In experiments on AlSb (F-43m), the Poisson's ratio is 0.33 (zincblende), the Knoop hardness is 400 kgf/mm², the longitudinal speed of sound is 4.85 km/s (298 K), the transverse speed of sound is 2.84 km/s and the Debye temperature is 292 K (referred to 0 K). With vdW-DF2, we obtain for AlSb (space group F-43m) a Poisson's ratio (Hill average) of 0.225, a Vickers hardness (empirical estimate) of 4.036 GPa, a longitudinal speed of sound in a polycrystal of 4.472 km/s, a transverse speed of sound in a polycrystal of 2.664 km/s and an elastic Debye temperature of 274.3 K. Calculations on a sheet of GaSbBr6 (+6% biaxial strain in its plane) with AM05 yield an ionization potential of 6.7 eV.